We ran r2SCAN+SOC on the neutral tungsten vacancy in WSi5C6 (Pmm2, no. 25) (48-atom cell) and found that its density of states N(E) averaged over approximately EF ± 0.4 eV is 0.173 states/eV per atom.
We ran r2SCAN+SOC on TiVGe (P4/nmm, no. 129) and found that its density of states N(E) averaged over approximately EF ± 0.4 eV is 0.567 states/eV per atom.
When Ba2GeBi5 (I4mm) is calculated with DFT (LDA), the density of states N(E) averaged over approximately EF ± 0.4 eV is 0.502 states/eV per atom.
We ran DFT-r2SCAN on a neutral zirconium antisite on the nickel site in ZrNi2Cu (I4/mmm, no. 139) (32-atom cell) and found that its density of states N(E) averaged over approximately EF ± 0.4 eV is 0.517 states/eV per atom.
When a silver-for-iridium substitution in YIrAl4Si2 (P4/mmm, no. 123) (1 in 4) is calculated with DFT-r2SCAN, the density of states N(E) averaged over approximately EF ± 0.4 eV is 0.293 states/eV per atom.
When NbMo2Pt4Al4 (Cm) is calculated with HSEsol (remark: doubtful: the average over energy may be far from the value at the Fermi level itself, and can even change the other way), the density of states N(E) averaged over approximately EF ± 0.4 eV is 0.318 states/eV per atom.
When a cobalt-for-tin substitution in A15 Ta3Sn (25% Co) is calculated with DFT-r2SCAN, the density of states N(E) averaged over approximately EF ± 0.4 eV is 1.101 states/eV per atom.
We ran HSE06+D3(BJ) on Ga substituting for Sn (site 2 of 2) in ZrNbSn2S8 (Pm) (1 in 8) and found that its density of states N(E) averaged over approximately EF ± 0.4 eV is 0.151 states/eV per atom.